{"compound": "intermetallic EuPtCd", "space_group": "Pnma, #62", "method": "r2SCAN", "rigidity modulus [GPa]": 28, "Young modulus [GPa]": 74}
{"compound": "trirutile lithium hexafluorotitanate", "method": "PBE", "E_form [eV per atom]": -3.25}